The Ag_Zn-H_i complex in zincite (zinc(II) oxide) (charge +1, spin 1/2, about Cs symmetry, nucleus: Zn with 4 O at 1.96 to 2.01 Å, 3.76 Å from the atom with the most spin) was studied in r²SCAN on HSE06 geometries (remark: sensitive to the k-mesh; the isotropic part lacks core polarization), where its isotropic part of the zinc-67 hyperfine coupling equals -5.79 MHz and its axial hyperfine parameter b(⁶⁷Zn) (where A∥ = a + 2b) equals 1.51 MHz. Within PBEsol on HSE06 geometries, Sn on Ga's site next to Zn on Ga's site in InGaZnO4 in P2/m (Ga and Zn ordered in rows, charge +1, spin 1/2, about C1 symmetry, nucleus: Zn with 4 O at 1.95 to 2.11 Å, part of the defect, 2.11 Å from the atom with the most spin) (remark: the isotropic part lacks core polarization) is found to have an isotropic part of the zinc-67 hyperfine coupling of -7.94 MHz and an axial hyperfine parameter b(⁶⁷Zn) (where A∥ = a + 2b) of -0.60 MHz.